Calculated properties

Within DFT-HSE06, CoSc2 [I4/mcm] is found to have a lowest zone-center optical phonon frequency (negative if imaginary) of 122.4 cm⁻¹.
Within DFT-PBEsol, LaBa3O4 [C2/m] is found to have a lowest zone-center optical phonon frequency (negative if imaginary) of 76.59 cm⁻¹.